Simulation summary

## Pt7Pd in Fm-3m, +0.75% biaxial strain in the (001) plane
TM results
density of states within about 0.2 eV of the Fermi level: 1.847 states/eV per atom
energy relative to the unstrained cell: 1.283 meV/atom
mean in-plane stress, positive in tension: 1.758 GPa

## Ti2Cu3Ni in Cmmm, at the lattice parameters of Ti2Cu3Al
DFT-HSE06 results
density of states within about 0.2 eV of the Fermi level: 0.455 states/eV per atom
spin polarisation near the Fermi level: 1.27 %
largest spin moment on one atom: 1.042 μB